First-principles data

AuSn2 in I4/mcm, No. 140 by DFT (r2SCAN) -> tin electric field gradient (Vzz) 7.02 ×10²¹ V/m², quadrupole asymmetry parameter for tin 0.95